DFT results

According to PBEsol on HSE06 geometries, the Ga vacancy (V(Ga)) in beta-gallium sesquioxide (charge -1, spin 1, on the Ga site with 4 O at a mean 1.84 Å, about C2h symmetry, nucleus: Ga with 6 O at 1.97 to 2.03 Å, part of the defect, 3.72 Å from the atom with the most spin) (remark: the isotropic part lacks core polarization) has an A_iso(⁶⁹Ga) of -10.7 MHz and an axial hyperfine coupling constant b of ⁶⁹Ga (with A∥ = a + 2b) of 0.33 MHz.

At the HSE06 level, interstitial N in wurtzite GaN in P63mc (charge 0, spin 1/2, about Cs symmetry, nucleus: Ga with 4 N at 1.88 to 1.94 Å, 1.88 Å from the atom with the most spin) (remark: the isotropic part lacks core polarization) shows an A_iso(⁶⁹Ga) of -76.8 MHz and an axial hyperfine coupling constant b of ⁶⁹Ga (with A∥ = a + 2b) of -1.87 MHz.

According to DD-PBE0 on HSE06 geometries, Mg on Zn's site next to interstitial F in InGaZnO4 in P2/m (Ga and Zn ordered in rows, charge 0, spin 1/2, about C1 symmetry, nucleus: Ga with 4 O at 1.81 to 1.86 Å, 1.81 Å from the atom with the most spin) (remark: a lower, rearranged state exists; the isotropic part lacks core polarization) has an A_iso(⁶⁹Ga) of -80.6 MHz and an axial hyperfine coupling constant b of ⁶⁹Ga (with A∥ = a + 2b) of 0.49 MHz.

At the HSE06 level, N on As's site next to a vacancy of Ga in zinc-blende GaAs in F-43m (charge -2, spin 1/2, about C1 symmetry, nucleus: Ga with 4 As at 2.46 to 2.50 Å, 2.47 Å from the atom with the most spin) (remark: the isotropic part lacks core polarization) shows an A_iso(⁶⁹Ga) of 24.1 MHz and an axial hyperfine coupling constant b of ⁶⁹Ga (with A∥ = a + 2b) of 11.0 MHz.